{"formula": "AgAsSr", "sg": "P4_2/mmc", "xc": "r2SCAN", "remark": "doubtful: it includes the strain energy of another functional's geometry", "ΔE_f [eV/atom]": -0.69}
{"formula": "InLiO", "sg": "P4/mmm", "xc": "PBEsol", "remark": "doubtful: it includes the strain energy of another functional's geometry", "ΔE_f [eV/atom]": -1.17}
{"formula": "Ag3NbSe4", "sg": "Imm2", "xc": "PBE", "remark": "doubtful: it includes the strain energy of another functional's geometry", "ΔE_f [eV/atom]": -0.25}
{"formula": "RhCo", "sg": "R-3m", "xc": "revTPSS", "ΔE_f [eV/atom]": 0.09}
{"formula": "N5Ti4Zr", "sg": "R-3m", "xc": "LDA", "remark": "doubtful: it includes the strain energy of another functional's geometry", "ΔE_f [eV/atom]": -2.14}
{"formula": "NbO4Sb", "sg": "Cmmm", "xc": "PBEsol", "ΔE_f [eV/atom]": -1.98}
{"formula": "HgMg3STe3", "sg": "Pmm2", "xc": "PBE", "remark": "doubtful: it includes the strain energy of another functional's geometry", "ΔE_f [eV/atom]": -0.75}
{"formula": "ZrWSe2Te2", "sg": "P3m1", "xc": "r2SCAN", "remark": "doubtful: it includes the strain energy of another functional's geometry", "ΔE_f [eV/atom]": -0.60}
{"formula": "boron orthophosphate (BPO4)", "sg": "P1", "xc": "MACE-MPA-0 (machine-learned potential)", "ΔE_f [eV/atom]": -2.36}
{"formula": "SnGe3", "sg": "P-4m2", "xc": "PBEsol", "ΔE_f [eV/atom]": 0.04}
{"formula": "Cu5Pt3", "sg": "P-6m2", "xc": "SevenNet-0 (machine-learned potential)", "ΔE_f [eV/atom]": 0.02}
{"formula": "L12 LaTl3", "xc": "WC", "ΔE_f [eV/atom]": -0.42, "experiment": "formation enthalpy -43.27 kcal/mol (AuCu3 type, 298 K, DTA)"}